| Formula | Case | Theory | Remark | Result |
|---|---|---|---|---|
| interstitial N in the subsurface of Ni/Si-terminated NiSi(111) | axes b < a < c, the most weakly bound atom of an adsorbed layer of 5.2 N atoms/nm² (4 per cell), with the others left on the surface, most stable site up to 2.15 Å deep | rev-vdW-DF2 | the layer reconstructs the surface, and other reconstructions may be lower | frequency ν of the softest of the three localized N modes with the host held fixed 499 cm^-1; N vibrational frequency (second highest of three modes, frozen lattice) 548 cm^-1; N vibrational frequency (highest of three modes, frozen lattice) 799 cm^-1 |
| atomic N on the Si-terminated hexagonal MoSi2(10-11) surface | N at 1.4 at./nm², strongest binding site | rev-vdW-DF2 | - | frequency ν of the softest of the three localized N modes with the host held fixed 383 cm^-1; N vibrational frequency (second highest of three modes, frozen lattice) 481 cm^-1; N vibrational frequency (highest of three modes, frozen lattice) 660 cm^-1 |
| the transition state for diffusion of N into the Ru(0001) surface | the most weakly bound atom of an adsorbed layer of 10.5 N atoms/nm² (6 per cell), with the others left on the surface, between its most stable site on the surface and that up to 2.15 Å deep | rev-vdW-DF2 | - | smaller of the two nitrogen normal-mode frequencies transverse to the reaction path with the host immobilized 602 cm^-1; N vibrational frequency (higher of two transverse modes, frozen lattice) 785 cm^-1 |